Calculated properties

crystal; symmetry; method; result
Hf3ZrO8; I-42m, no. 121; r2SCAN; "average QTAIM atomic volume of Hf 9.8 Å³; average QTAIM atomic volume of Zr 9.8 Å³; average QTAIM atomic volume of O 11.8 Å³"
PdAg4Au3; C2/m, no. 12; r2SCAN; "average QTAIM atomic volume of Pd 16.5 Å³; average QTAIM atomic volume of Ag 16.0 Å³; average QTAIM atomic volume of Au 18.5 Å³"
Rb2SnSeS2; C2/m, no. 12; r2SCAN+rVV10; "average QTAIM atomic volume of Rb 29.6 Å³; average QTAIM atomic volume of Sn 19.6 Å³; average QTAIM atomic volume of Se 44.9 Å³; average QTAIM atomic volume of S 38.0 Å³"
ZnAl2Br8; C2/m, no. 12; r2SCAN+rVV10; "average QTAIM atomic volume of Zn 11.6 Å³; average QTAIM atomic volume of Al 5.3 Å³; average QTAIM atomic volume of Br 38.3 Å³"
C14H13AuClN3; P-1, no. 2; r2SCAN+rVV10; "average QTAIM atomic volume of N 12.5 Å³; average QTAIM atomic volume of H 6.3 Å³; average QTAIM atomic volume of Au 30.3 Å³; average QTAIM atomic volume of C 10.2 Å³; average QTAIM atomic volume of Cl 31.7 Å³"
Y2NiAl7; I41md; r2SCAN; "average QTAIM atomic volume of Y 16.8 Å³; average QTAIM atomic volume of Ni 28.5 Å³; average QTAIM atomic volume of Al 17.3 Å³"
NbRe; Pm-3m, no. 221; r2SCAN; "average QTAIM atomic volume of Nb 12.7 Å³; average QTAIM atomic volume of Re 19.8 Å³"
C8H12Cl6N6O2Sn; P-1, no. 2; r2SCAN+rVV10; "average QTAIM atomic volume of Sn 12.3 Å³; average QTAIM atomic volume of C 7.7 Å³; average QTAIM atomic volume of O 16.6 Å³; average QTAIM atomic volume of N 14.2 Å³; average QTAIM atomic volume of H 3.6 Å³; average QTAIM atomic volume of Cl 31.1 Å³"
Pt2ZnAl2; P-3m1, no. 164; r2SCAN; "average QTAIM atomic volume of Pt 27.9 Å³; average QTAIM atomic volume of Zn 11.6 Å³; average QTAIM atomic volume of Al 6.2 Å³"
iron; R-3m, no. 166; r2SCAN; average QTAIM atomic volume of Fe 12.2 Å³
C10H12N6O4S2; P-1, no. 2; r2SCAN+rVV10; "average QTAIM atomic volume of C 9.1 Å³; average QTAIM atomic volume of H 4.8 Å³; average QTAIM atomic volume of O 17.5 Å³; average QTAIM atomic volume of N 14.9 Å³; average QTAIM atomic volume of S 14.2 Å³"
LaScPd3; P21/c; r2SCAN; "average QTAIM atomic volume of La 21.4 Å³; average QTAIM atomic volume of Sc 11.2 Å³; average QTAIM atomic volume of Pd 22.5 Å³"
Y2CoCuC; P4/mmm; r2SCAN; "average QTAIM atomic volume of Y 15.7 Å³; average QTAIM atomic volume of Co 17.7 Å³; average QTAIM atomic volume of Cu 25.4 Å³; average QTAIM atomic volume of C 13.3 Å³"
SmZrF7; P21/c; r2SCAN; "average QTAIM atomic volume of Sm 14.5 Å³; average QTAIM atomic volume of Zr 9.8 Å³; average QTAIM atomic volume of F 15.9 Å³"
Ni2Ta9Se6; P-62m, no. 189; r2SCAN; "average QTAIM atomic volume of Ni 15.3 Å³; average QTAIM atomic volume of Ta 15.5 Å³; average QTAIM atomic volume of Se 24.6 Å³"
CaMgCd4; C2/m; r2SCAN; "average QTAIM atomic volume of Ca 15.2 Å³; average QTAIM atomic volume of Mg 8.9 Å³; average QTAIM atomic volume of Cd 29.6 Å³"
magnesium iodide; R-3m, no. 166; r2SCAN+rVV10; "average QTAIM atomic volume of Mg 6.5 Å³; average QTAIM atomic volume of I 48.1 Å³"
SrCa15; P4/mmm, no. 123; r2SCAN; "average QTAIM atomic volume of Sr 32.2 Å³; average QTAIM atomic volume of Ca 44.6 Å³"
BaSiSe3; P2_1/c, no. 14; r2SCAN+rVV10; "average QTAIM atomic volume of Ba 29.0 Å³; average QTAIM atomic volume of Si 8.4 Å³; average QTAIM atomic volume of Se 40.6 Å³"
Y11Zn4Al9; Cmmm, no. 65; r2SCAN; "average QTAIM atomic volume of Y 17.5 Å³; average QTAIM atomic volume of Zn 23.8 Å³; average QTAIM atomic volume of Al 28.2 Å³"
Ta2Ni3Al; P6_3/mmc, no. 194; r2SCAN; "average QTAIM atomic volume of Ta 15.3 Å³; average QTAIM atomic volume of Ni 14.2 Å³; average QTAIM atomic volume of Al 6.2 Å³"
Hf13S24; P-1, no. 2; r2SCAN; "average QTAIM atomic volume of Hf 12.4 Å³; average QTAIM atomic volume of S 27.6 Å³"
Zn2Fe3VO8; C2/m, no. 12; r2SCAN+U; "average QTAIM atomic volume of Zn 10.8 Å³; average QTAIM atomic volume of Fe 7.5 Å³; average QTAIM atomic volume of V 7.7 Å³; average QTAIM atomic volume of O 12.3 Å³"
C3H18N9O8Ta; Pc, no. 7; r2SCAN+rVV10; "average QTAIM atomic volume of Ta 8.9 Å³; average QTAIM atomic volume of C 4.6 Å³; average QTAIM atomic volume of O 14.1 Å³; average QTAIM atomic volume of N 17.6 Å³; average QTAIM atomic volume of H 2.7 Å³"